{"formula": "glassy InGaZnO4", "case": "O atom (bonded to 3 In and 1 Ga at 2.03 to 2.50 Å), defect-free, quenched sample 4", "xc": "HSE06 on r²SCAN geometries", "remark": "such values missed their lab check; a learned potential made the glass", "C_Q (e²qQ/h) of ¹⁷O [MHz]": 5.37}